Computed values

crystal & system & method & remark & O 1s binding energy shift in the initial-state approximation, relative to the O mean in the pristine film [eV] & O 1s binding energy shift in the initial-state approximation, relative to the same atom without the defect [eV] \\
\hline
amorphous InGaZnO4 & O atom (bonded to 2 In and 1 Ga; 3.14 Å from the defect) at an O vacancy holding one H (charge +1; as H on metal; the missing O was bonded to 1 In, 1 Ga and 1 Zn; nearest metals Zn at 2.0 Å, Ga at 2.0 Å, In at 2.5 Å, Ga at 2.7 Å and Ga at 3.1 Å) & r²SCAN & not checked against measurements; a learned potential made the glass; without the cell's charged background, about 0.2 eV higher per unit of positive charge; with the core hole its sign may differ & 0.09 & 0.16 \\
amorphous indium gallium zinc oxide with an atomic ratio of In:Ga:Zn = 3:1:1 & O atom (bonded to 4 In; 3.29 Å from the defect) at an O vacancy (charge 0; the missing O was bonded to 2 In and 1 Zn; nearest metals In at 1.3 Å, In at 2.2 Å, Zn at 2.8 Å, Ga at 3.2 Å and In at 3.5 Å) & r²SCAN & not checked against measurements; a learned potential made the glass; includes a lasting rearrangement of the glass; with the core hole its sign may differ & 0.13 & -0.01 \\